According to PBE, ordered Mg0.5Zn0.5O (space group P3m1) ((0001) plane strained biaxially by +1.2%) has a strain energy of 2.028 meV per atom and a mean biaxial stress (tension positive) of 2.280 GPa.
According to r2SCAN, Zr3SiO8 (space group P-43m) (+1.2% uniaxial strain parallel to [110]) has a V/N of 10.7 Å³ per atom.
According to SevenNet-l3i5 (machine-learned potential), GeTi3C3Sn (space group Pmmm) has a V/N of 12.8 Å³ per atom.
According to MACE-MPA-0 (machine-learned potential), Li2SO3 (space group Cc) has a lowest optical phonon frequency at Γ (imaginary shown as negative) of 99.62 cm^-1.
According to PBEsol, ordered InGa0.5Al0.5S3 (space group P-6m2) (under 1 GPa pressure) has a V/N of 20.4 Å³ per atom.
According to PET-OMat-S (machine-learned potential), MnFeGa4O8 (space group F-43m) (-2.4% uniaxial strain along [110]) (remark: not the ground state) has a strain energy of 3.382 meV per atom and a uniaxial normal stress (compression negative) of -4.057 GPa.
According to WC, Cs2In2Br3F3 (space group R3m) (remark: doubtful: it includes the strain energy of another functional's geometry) has a ΔH_f of -1.98 eV atom⁻¹.
At the PET-OMAD-S (machine-learned potential) level, TaNb2N3 (space group Pmn21) (+1.6% biaxial strain in the (001) plane) shows a V/N of 10.9 Å³ per atom.
According to PET-OMAD-S (machine-learned potential), hcp Lu (-0.75% uniaxial strain parallel to [0001]) has a lowest optical phonon frequency at Γ (imaginary shown as negative) of 66.28 cm^-1.
At the PBE level, RuNiAl2 (space group P4/mmm) ((001) plane strained biaxially by -1.5%) shows a V/N of 12.7 Å³ per atom.
At the MACE-MPA-0 (machine-learned potential) level, B1 ZnO shows a ΔH_f of -1.43 eV atom⁻¹. Measurements on ZnO (wurtzite, P63mc) find a formation enthalpy of -350.5 kJ/mol (298.15 K).
At the PBEsol+D3(BJ) level, normal spinel Mg2TiO4 shows a static dielectric constant of 9.6. In the lab, it shows a static permittivity of 16 (ceramic).
At the PBE level, BaYbPBr (space group R3m) (-2.4% uniaxial strain along [0001]) shows an a of 4.471 Å, a unit-cell edge length c of 22.01 Å, a density of 5.506 g/cm^3, a mean nearest-neighbour (NN) spacing of 3.034 Å, a shortest bond length from Yb to its first coordination sphere of 2.901 Å and a longest Yb bond length in the first coordination shell of 3.208 Å.
At the PBE level, Mo3Cr2B (space group P4132) shows a ΔH_f of 0.14 eV atom⁻¹.
At the PET-OMat-S (machine-learned potential) level, LuYOsMg (space group F-43m) shows a V/N of 21.5 Å³ per atom.
At the PBEsol level, ordered SrHf0.5Ti0.5O3 (space group P4/mmm) shows an a of 5.640 Å, a unit-cell edge length c of 4.019 Å, a density of 6.463 g/cm^3, a mean nearest-neighbour (NN) spacing of 2.137 Å, a shortest bond length from Sr to its first coordination sphere of 2.820 Å and a longest Sr bond length in the first coordination shell of 2.831 Å.